Simulation summary

According to evGW0@r2SCAN, Sc3TaO7 (C222_1, #20) has a calculated energy band gap of 5.56 eV.

At the LAK level, RbSe3Br (R3m, #160) shows an E_f of -0.50 eV per atom.

According to r2SCAN, Cs3BrI2 (P-3m1) has an E_f of -1.96 eV per atom.

At the r2SCAN level, Cu7P (Fm-3m, #225) shows a density of states within about 0.2 eV of the Fermi energy of 0.294 states/eV per atom.

According to PBEsol, HfZrCSb (P63mc) (remark: without LO-TO splitting) has a highest Γ-point phonon frequency of 570 1/cm.

According to HSE06, PtAuIn (Imma, #74) has a lowest optical phonon frequency at Γ (imaginary shown as negative) of 38.43 1/cm.

At the HSE06+BSE level, AlS (aluminum monosulfide) (P6_3/mmc, #194) shows an electron–hole binding energy of the lowest direct excitonic state of 0.459 eV, an E_opt (first bright exciton) of 2.801 eV and a refractive index at 589 nm including excitonic effects of 2.737.

According to HSE06, Nb5In (P4/mmm, #123) (+1.2% biaxial strain in the (001) plane) (remark: without LO-TO splitting) has a highest Γ-point phonon frequency of 226 1/cm.

At the SCAN level, SiZr2TiO8 (Cmm2) (remark: doubtful) shows a m_e* of 1.87 m_e.

According to PBEsol, Ga4C3 (R-3m, #166) (remark: without LO-TO splitting) has a highest Γ-point phonon frequency of 673 1/cm.

At the r2SCAN level, TiS (titanium(II) sulfide) (P-62m, #189) shows a lowest optical phonon frequency at Γ (imaginary shown as negative) of 104.3 1/cm.

At the optPBE-vdW level, GaBP2 (R3m, #160) shows a harmonic mean of the directional hole effective masses of 0.263 m_e.

At the B3PW91 level, KNaSn2Cl6 (R3, #146) shows a calculated energy band gap of 4.54 eV.

According to r2SCAN+rVV10, AlBN2 (Pm, #6) (at 5 GPa) has a distance from aluminum to the furthest atom in its first coordination sphere of 1.952 Å and a change in cell volume of -4.829 %.

According to PBE0-1/3, CdZnSn2As4 (I-4, #82) has a cell volume per atom of 26.6 Å3/atom.

According to HSE06+BSE, BaPbBO3Br (P3) (+2.4% biaxial strain in the (0001) plane) has an electron–hole binding energy of the lowest direct excitonic state of 1.027 eV, an E_opt (first bright exciton) of 4.271 eV and a refractive index at 589 nm including excitonic effects of 1.999.

At the PET-OMAD-S (machine-learned potential) level, MgZn2O3 (Imm2, #44) shows a relative total energy (P-3m1 phase taken as zero) of -26.75 meV per atom.

At the SevenNet-l3i5 (machine-learned potential) level, CaY2Al9 (R-3m, #166) (remark: without LO-TO splitting) shows a highest Γ-point phonon frequency of 332 1/cm.

According to PBEsol, Cu2HgSnSe2STe (Cm, #8) has a density of states within about 0.4 eV of the Fermi energy of 0.153 states/eV per atom, a polycrystalline shear modulus in the Voigt-Reuss-Hill approximation of 21.33 GPa, a modulus of elasticity (Hill average) of 57.40 GPa, a highest phonon frequency at q = 0 for the cell used in the calculation of 301.7 1/cm, an enthalpy of mixing ΔH_mix from the Cm end members Cu2HgSnSe3Te and Cu2HgSnS3Te of -4.596 meV per atom and a Poisson's ratio ν_H in the Hill approximation of 0.345.

According to HSE06, HfHgS2 (R-3m, #166) (remark: doubtful: it includes the strain energy of another functional's geometry) has an E_f of -1.29 eV per atom.

According to r2SCAN, ordered Ga0.25Al0.75N (R3m, #160) (-2% biaxial strain in the (0001) plane) has a cell volume per atom of 10.3 Å3/atom.

According to CAM-B3LYP, BeZn3Te4 (P-43m, #215) has a calculated direct band gap of 5.122 eV.

At the r2SCAN level, Rb2TeBr4I2 (I4/m, #87) (remark: without LO-TO splitting) shows a highest Γ-point phonon frequency of 179 1/cm.

At the rVV10 level, BiPS2I2 (Pm, #6) (remark: without LO-TO splitting) shows a highest Γ-point phonon frequency of 394 1/cm.